First-principles data

Si substituting for Ni at the coincidence interface of Pnma NiSi(010) with Ta-terminated WC-type TaN(0001), energetically preferred site, antisite coverage of one per 1.42 nm², surface unit cells matched 5:19, relative rotation 7.4°, 3.5% and -3% strain on TaN
functional: DFT-r2SCAN
remark: an idealized interface, with no sites tried inside the TaN
shortest Si-Ni distance from the antisite atom: 2.33 Å
shortest Si-Si distance from the antisite atom: 2.42 Å
shortest Si-Ta distance from the antisite atom: 2.60 Å
Bader charge of the Si antisite atom: -0.19 e
Hirshfeld magnetic moment of the Si antisite atom: 0.00 μB
Voronoi volume of the Si antisite atom: 13.3 Å³